DFT results

Task: estimate the transition-state theory on HSE06-D3(BJ)//r²SCAN+rVV10 result for the reaction O-BEt2* + NH3 → O-BEt(NH2)* + C2H6 (co-reactant's ligand exchange; following O-H* + BEt3 → O-BEt2* + C2H6; the grafted B is bonded to one O of the surface) on hydroxylated α-cristobalite SiO2(101) (single silanols, 4.9 OH/nm²) (calculated in a cell of 1.63 square nanometers) (remark: r2SCAN+rVV10 missed its lab check on barriers).
Answer: log10(k_f/s⁻¹) at 300 °C starting from the adsorbed pre-reaction complex -0.5 and log10(k_f/s⁻¹) at 400 °C starting from the adsorbed pre-reaction complex 1.3

Task: estimate the r²SCAN+rVV10 on rev-vdW-DF2 geometries result for an ordered monolayer of the sulfonic acid C4H10O3S (R-SO3H → RSO3* + H*, R = butyl, H* on a surface anion) on clean (-111) surface of monoclinic HfO2 (packing density 2.29 molecules/nm², 1 per supercell) (remark: this kind of calculation missed its lab check; such changes were mostly too negative).
Answer: ΔWF upon coating (vacuum-level offset, band bending not included) -1.63 eV

Task: estimate the harmonic transition-state theory on r²SCAN+rVV10//rev-vdW-DF2 result for the reaction CH3CH2OH* → CH3CHOH* + H* on Mo(110) precovered with 2.3 acac per nm² (1.75 nm² cell, acac: acetylacetonate) (remark: the same calculation in rev-vdW-DF2 missed its lab check on clean surfaces' barriers; the layer has a lower arrangement that the search missed).
Answer: 200 °C forward rate constant, log10(k/s⁻¹) 2.7, 300 °C forward rate constant, log10(k/s⁻¹) 4.4, 400 °C forward rate constant, log10(k/s⁻¹) 5.6 and log10 of the reverse rate coefficient in s⁻¹ per surface site at 300 °C, for unit coverages of the reacting species 0.9

Q: What does r²SCAN+rVV10 give for the band of the symmetric Si-Cl stretch of Cl bonded to Si (one mode per cell) at the reacting site after the step SiHCl3(g) → SiHCl2* + Cl* (at two bonded surface atoms (bare Ge and bare Ge)) on otherwise H-covered Si(110) (1.3 nm² cell) (remark: the product may have lower forms)?
A: The mean bond length ⟨r⟩ of the stretching bonds is 2.050 angstrom and the Cartesian harmonic force constant k coupling the two atoms along their bond is 14.7 eV/Å².

Q: What does rev-vdW-DF2//r²SCAN+rVV10 give for the reaction H2O(g) → O(surface) + H2(g) on 4H-SiC(000-1), with one H on each top C atom, after adsorbing 12.2 O per nm² (0.98 nm² cell) (remark: r2SCAN+rVV10 missed its lab check on metals; a rebuilt layer, which a real surface needn't reach; on the hexagonally stacked one of this polytype's two terraces)?
A: The mean ΔE_rxn from zero up to this coverage is -0.70 eV.